DFT results

| compound | symmetry | case | functional | distance from the Bi atom to its nearest neighbour, Al (charge 0) [Å] | displacement of the Bi atom from the lattice site (charge 0) [Å] |
|---|---|---|---|---|---|
| ordered AlSb<sub>0.125</sub>As<sub>0.875</sub> | F-43m | bismuth atom occupying an arsenic lattice site (Bi<sub>As</sub>), ordered alloy, Wyckoff position 4b, coordinated by 4 Al at an average distance of 2.48 Å | HSE06 | 2.65 | 0.00 |